Simulation summary

* fluorinated m-HfO₂(1̄11) at a coverage of 18.3 F atoms nm⁻², C atom (bonded to O and 2 C; one of 2 alike) of intact adsorbed hexafluoroacetylacetone (enol), coverage 0.76 per nm²: HSE06 ΔSCF on r2SCAN+rVV10 geometries (remark: its lab check passed, but had no case like this; the surface is metastable, as it has a lower form; a bond of the surface opens) C 1s XPS peak position on a binding-energy scale zeroed at the adsorbate-free surface's vacuum level and calibrated with one measured line 294.64 eV
* native oxide of tungsten, modeled as amorphous WO₃ with 4.1 OH per nm², reaction O-H* + Ru(EtCp)2 → O-Ru(EtCp)* + EtCpH (Ru(EtCp)2 = bis(ethylcyclopentadienyl)ruthenium) at a full inhibitor layer of acetic acid (bound by AcOH + OH* → C2H3O2* + H2O; 3.4 per nm²), less one molecule per cell,, 1.46 nm² cell, gas at 10 Pa: transition-state theory on r2SCAN+rVV10 (remark: not checked against measurements; from a constrained structure, not a true saddle; its electronic state is in doubt; one patch of a glass that a learned potential made; the separated products may be too high; with estimated vibrations) log10 of the net rate per site in s⁻¹ at 150 °C, ignoring competing reactions -7.2, log10 of the net rate per site in s⁻¹ at 250 °C, ignoring competing reactions -5.8, log10 of the net rate per site in s⁻¹ at 350 °C, ignoring competing reactions -5.0